First-principles data

HSE06 on r2SCAN geometries predicts that a Zn atom (bonded to 4 O; 2.70 Å from the defect) at interstitial H (charge -1; as H on metal; nearest metals Zn at 1.7 Å, In at 1.9 Å, Zn at 2.7 Å, In at 2.9 Å and Ga at 3.3 Å) in amorphous-phase InGaZnO₄ (remark: such values missed their lab check; a learned potential made the glass; usually not the lowest form at this charge; includes a lasting rearrangement of the glass) has a C_Q(⁶⁷Zn) of -16.1 MHz.